Computed values

When Hg₈S₇Se [P3m1] is calculated with Stillinger-Weber (force field), the Voigt–Reuss–Hill shear modulus is 23.43 GPa, the aggregate Young's modulus Y (VRH) is 62.87 GPa, the single-crystal elastic constant C11 is 99.31 GPa, the single-crystal elastic constant C12 is 52.15 GPa, the single-crystal elastic constant C13 is 47.16 GPa and the single-crystal elastic constant C33 is 103.9 GPa.
When ZrTa2Nb2 [C2/m] is calculated with PET-OMAD-S (machine-learned potential), the Voigt–Reuss–Hill shear modulus is 22.17 GPa, the aggregate Young's modulus Y (VRH) is 63.17 GPa, the VRH Poisson's ratio is 0.424, the longitudinal sound speed in the polycrystalline material is 3.816 km s⁻¹, the polycrystalline shear wave velocity is 1.383 km s⁻¹ and the Debye temperature (elastic) is 177.4 K.
When ZrPtPdMg [F-43m] is calculated with SevenNet-0 (machine-learned potential), the Voigt–Reuss–Hill shear modulus is 9.87 GPa, the aggregate Young's modulus Y (VRH) is 28.88 GPa, the single-crystal elastic constant C11 is 134.9 GPa, the single-crystal elastic constant C12 is 132.8 GPa, the single-crystal elastic constant C44 is 27.95 GPa and the VRH Poisson's ratio is 0.464.
When SrSnO3 [R-3] is calculated with DFT-PBEsol, the Voigt–Reuss–Hill shear modulus is 47.04 GPa, the aggregate Young's modulus Y (VRH) is 124.6 GPa, the single-crystal elastic constant C11 is 212.6 GPa, the single-crystal elastic constant C12 is 115.7 GPa, the single-crystal elastic constant C13 is 71.03 GPa and the single-crystal elastic constant C33 is 154.9 GPa.